{"compound": "defect chalcopyrite cadmium gallium telluride", "method": "r²SCAN's harmonic phonons, and in part a learned potential's expansion of a structure that it relaxed and DFT didn't", "zero-point renormalization of the band gap (r2SCAN phonons) [meV]": -45, "band gap renormalization at room temperature relative to the static lattice (r2SCAN phonons) [meV]": -146, "temperature coefficient of the bandgap dE_g/dT around 300 K using r2SCAN phonons [meV/K]": -0.427}